Simulation summary

At the DFT-LDA level, an ultrathin sheet of Mg4I5Br3 [Cm] (1L nanosheet) shows an electron affinity (EA) of 2.9 eV. At the PBE0@PBE level, the (001) surface plane of scheelite-type zirconium germanate (thickness t = 8.0 Å) shows an electron affinity (EA) of 2.9 eV. According to GGA-PBE, the (10-10) surface plane of Zr2CO [R-3m] (thickness t = 3.8 Å) has a WF of 3.2 eV. At the r²SCAN level, the (10-10) surface plane of Ti-Nb-Ru-Al compound TiNbRu4Al2 [R-3m] (thickness t = 6.2 Å) shows a density of electronic states g(E) within roughly 0.2 eV on either side of the Fermi level of 0.587 states/eV per atom. At the GGA-PBEsol level, the (11-20) surface plane of Nb2CN [R-3m] (thickness t = 6.3 Å) shows a ⟨dNN⟩ of 2.091 Å, an extent of the slab's atomic coordinates along the surface normal of 4.737 Å and a shortest interatomic distance d_min of 2.042 Å. According to GGA-PBEsol, the Pt-Ni-Al compound PtNi3Al4 [Cmmm] has a compression modulus of 180 GPa. At the GGA-PBEsol level, the (001) surface plane of FeSb2 (iron diantimonide) [Pnnm] (thickness t = 7.8 Å) (remark: doubtful) shows a ⟨dNN⟩ of 2.463 Å, an extent of the slab's atomic coordinates along the surface normal of 6.176 Å and a shortest interatomic distance d_min of 2.431 Å. At the GGA-PBEsol level, the (11-20) surface plane of wurtzite cadmium oxide (thickness t = 5.5 Å) shows an electron affinity (EA) of 5.0 eV. At the GGA-PBEsol level, the (100) surface of alpha-cristobalite SiO2 [P41212] (10.0 Å film) shows an IP of 7.5 eV. As measured, SiO2 (amorphous) has an ionisation energy of 9.4 eV. According to Stillinger-Weber (force field), Zn6Se2STe3 [P31m] has a GH of 34.03 GPa, a VRH Young's modulus of 89.95 GPa, a highest zone-center phonon frequency of the computed cell of 407.1 cm^-1 and an enthalpy of mixing ΔH_mix from the P3m1 end members Zn2SeTe and Zn2STe of -1.313 meV/atom. According to PBEsol+U, a neutral Ti monovacancy in titanium dioxide-II (24-atom supercell) has a total magnetic moment per cell of 4 μB and a maximum local spin moment of 0.729 μB. At the rev-vdW-DF2 level, a Li substitutional on Cu in Ni-Cu-Al compound NiCuAl3 [P-3m1] (1/6 substitution) (remark: doubtful: it includes the strain energy of another functional's geometry) shows a ΔE_sub of 0.6 eV. According to GGA-PBE, the (100) surface plane of TiNiGeSi [Pmn21] (thickness t = 7.7 Å) has a WF of 4.3 eV. At the r²SCAN level, neutral Ge on the Si site (site 2 of 3) in Si3C2Ge [P21] (24-atom supercell) shows a largest displacement magnitude among host-lattice atoms of 0.083 Å. According to r²SCAN, HfTiV2O8 (hafnium titanium vanadium oxide) [Immm] (remark: doubtful) has a density of electronic states g(E) within roughly 0.4 eV on either side of the Fermi level of 0.230 states/eV per atom and a degree of spin polarisation around EF of 99.06 %. According to vdW-DF2, the (100) surface plane of TaMoN (tantalum molybdenum nitride) [P4/nmm] (thickness t = 6.1 Å) has a WF of 3.8 eV. At the GGA-PBEsol level, a Se substitutional on N in AlN (aluminum nitride) [F-43m] (1/27 substitution) (remark: doubtful) shows a total magnetic moment per cell of 0.407 μB and a maximum local spin moment of 0.004 μB. At the GGA-PBEsol level, the (10-10) surface plane of NiAs-type BiNi (thickness t = 14.2 Å) shows a surface energy per unit area of 0.9 J/m2. At the GGA-PBEsol level, Al2Cu [Cmcm] shows a density of electronic states g(E) within roughly 0.4 eV on either side of the Fermi level of 0.340 states/eV per atom. At the PET-OMat-S (machine-learned potential) level, a neutral Hf monovacancy in HfZrO4 (HZO) [P-4m2] (vs. pure elements, 24 atoms/cell) shows a defect formation enthalpy ΔHf of 16.3 eV. According to r²SCAN, Cu2ZnGeTe4 [I-4] has an a-axis length of 6.029 Å and a length of lattice vector c of 11.97 Å. According to vdW-DF-cx, a (110) film of RuRhAl2 (about 10 Å thick, with Ge for the outermost Al) has a WF of 4.7 eV. According to rSCAN, the (010) surface plane of PtGe2 (platinum digermanide) [Pnnm] (thickness t = 9.4 Å) (remark: doubtful: it includes the strain energy of another functional's geometry) has a surface energy per unit area of 1.2 J/m2. According to GGA-PBEsol, the (11-20) surface of PdTeSe [P3m1] (9.7 Å film) has a ⟨dNN⟩ of 2.505 Å, an extent of the slab's atomic coordinates along the surface normal of 7.447 Å and a shortest interatomic distance d_min of 2.441 Å.